Relaxed structures from a DFT study of the reaction Al(CH3)3* → Al(CH3)2* + CH3* on Mo(321) precovered with 3.0 (CH3)3CN per nm²

They can include metastable forms and reference structures, such as a clean host or a free molecule. Learned potentials proposed many of the starting structures, and made any amorphous part.

A slab (C20H45Mo99N5), relaxed in rev-vdW-DF2 with the first 45 atoms held:
169
Lattice="13.6343 0 0 -5.9991 12.2436 0 0 0 27.5" pbc="T T F"
Mo 0 0 6
Mo 2.363 1.36 6
Mo 4.727 2.721 6
Mo 7.09 4.081 6
Mo 9.453 5.442 6
Mo -1.818 6.802 6
Mo 0.545 8.162 6
Mo 2.909 9.523 6
Mo 5.272 10.883 6
Mo 9.271 0.291 6.841
Mo 11.635 1.652 6.841
Mo 0.364 3.012 6.841
Mo 2.727 4.373 6.841
Mo 5.09 5.733 6.841
Mo 7.453 7.093 6.841
Mo -3.818 8.454 6.841
Mo -1.454 9.814 6.841
Mo 0.909 11.175 6.841
Mo 4.908 0.583 7.683
Mo 7.272 1.943 7.683
Mo 9.635 3.304 7.683
Mo -1.636 4.664 7.683
Mo 0.727 6.025 7.683
Mo 3.09 7.385 7.683
Mo 5.454 8.745 7.683
Mo 7.817 10.106 7.683
Mo -3.454 11.466 7.683
Mo 0.545 0.875 8.525
Mo 2.909 2.235 8.525
Mo 5.272 3.595 8.525
Mo 7.635 4.956 8.525
Mo 9.998 6.316 8.525
Mo -1.272 7.677 8.525
Mo 1.091 9.037 8.525
Mo 3.454 10.397 8.525
Mo 5.817 11.758 8.525
Mo 9.817 1.166 9.366
Mo 12.18 2.526 9.366
Mo 0.909 3.887 9.366
Mo 3.272 5.247 9.366
Mo 5.636 6.608 9.366
Mo 7.999 7.968 9.366
Mo -3.272 9.328 9.366
Mo -0.909 10.689 9.366
Mo 1.454 12.049 9.366
Mo 3.086 0.117 10.216
Mo 5.439 1.468 10.216
Mo 7.817 2.828 10.219
Mo 10.198 4.207 10.216
Mo -1.087 5.551 10.245
Mo 1.281 6.915 10.207
Mo 3.629 8.266 10.212
Mo 6.002 9.643 10.201
Mo -5.27 10.998 10.218
Mo 5.85 4.497 11.049
Mo 12.392 0.427 11.082
Mo 1.12 1.788 11.056
Mo 3.474 3.132 11.059
Mo 8.228 5.843 11.052
Mo -3.044 7.231 11.086
Mo -0.683 8.58 11.068
Mo 1.661 9.935 11.088
Mo 4.02 11.299 11.067
Mo 8.537 8.847 11.85
Mo 7.977 0.697 11.892
Mo 10.34 2.053 11.875
Mo 1.467 4.79 11.914
Mo 3.851 6.153 11.878
Mo 6.216 7.498 11.884
Mo -2.737 10.232 11.924
Mo -0.371 11.56 11.878
Mo -0.916 3.414 11.959
Mo 6.005 2.321 12.745
Mo 8.377 3.691 12.741
Mo 4.268 9.114 12.722
Mo 3.639 0.993 12.785
Mo -0.481 6.438 12.767
Mo 1.854 7.806 12.848
Mo 6.586 10.504 12.765
Mo -4.706 11.863 12.754
Mo 10.695 5.097 12.866
Mo 4.054 3.974 13.443
Mo 6.333 5.334 13.45
Mo 12.879 1.248 13.47
Mo 1.611 2.616 13.528
Mo 8.703 6.745 13.485
Mo -2.536 8.098 13.45
Mo 2.198 10.741 13.505
Mo 4.504 12.072 13.483
Mo -0.237 9.48 13.562
Mo 2.089 5.487 14.225
Mo 4.409 6.984 14.236
Mo 6.797 8.395 14.236
Mo 8.51 1.466 14.314
Mo 10.755 2.721 14.263
Mo -0.542 4.313 14.348
Mo 6.091 0.202 14.354
Mo -4.584 9.695 14.366
Mo -2.185 11.075 14.37
N 1.556 9.049 14.56
N 11.182 4.601 14.986
N 1.237 3.924 15.28
H 8.614 4.933 15.547
H 9.227 6.667 15.568
H 3.991 8.75 15.737
N 7.182 1.13 15.758
N -3.432 10.384 15.815
H -2.148 7.179 15.933
H 3.133 2.092 16.045
H 0.708 6.97 15.998
H 3.151 7.086 15.97
C 1.821 8.823 16.01
C 9.224 5.671 16.09
H 0.7 1.45 16.297
C 10.665 5.191 16.254
C 3.192 8.179 16.264
H -0.253 8.405 16.398
H 2.615 10.817 16.407
H 5.944 3.369 16.455
H 3.66 3.744 16.466
C 0.724 7.924 16.556
H 0.85 10.671 16.585
C 2.962 2.932 16.74
C 1.517 3.43 16.66
C -2.101 6.364 16.681
H 7.676 3.591 16.765
H -1.052 6.057 16.767
C 1.806 10.156 16.759
H -0.494 2.621 16.884
C 0.55 2.292 16.992
H 10.173 3.204 16.998
H 4.873 1.002 17.078
C 6.973 1.574 17.144
C 6.768 3.096 17.131
H 8.743 5.882 17.059
H 8.029 9.468 17.197
C 10.703 4.107 17.343
H 3.447 8.172 17.335
H 9.307 8.222 17.256
C -3.576 10.273 17.275
H -5.038 11.859 17.427
H 2.649 0.177 17.53
H 9.123 1.59 17.521
H 2.042 5.393 17.452
H 11.738 3.829 17.584
H 0.86 7.717 17.63
H -1.909 8.904 17.563
C 9.009 9.209 17.635
H -1.46 10.623 17.605
C 5.738 0.895 17.749
C 1.347 4.568 17.674
H 0.322 4.965 17.667
H -2.433 6.76 17.654
H 3.2 2.602 17.763
H 1.929 9.99 17.842
C -4.043 11.622 17.826
C -2.228 9.896 17.9
H -0.074 12.069 17.908
C 8.204 1.225 17.999
H 0.701 1.935 18.023
H 8.3 0.139 18.125
H 6.544 3.47 18.144
H 10.216 4.457 18.266
H 5.482 1.342 18.724
H 1.564 4.202 18.689
H 8.884 9.138 18.729
H -4.101 11.592 18.927
H 8.119 1.684 18.997
H -2.299 9.885 19
